Simulation summary

monoclinic C₆H₁₀Cl₆O₂ (P2₁/c, no. 14) | r2SCAN+rVV10 | ⟨q_Bader⟩(C) 0.43 e | ⟨q_Bader⟩(H) 0.08 e | ⟨q_Bader⟩(O) -1.11 e | ⟨q_Bader⟩(Cl) -0.19 e
Ag6Zn2Al (C2/c) | r2SCAN meta-GGA | ⟨q_Bader⟩(Ag) -0.30 e | ⟨q_Bader⟩(Zn) 0.33 e | ⟨q_Bader⟩(Al) 1.15 e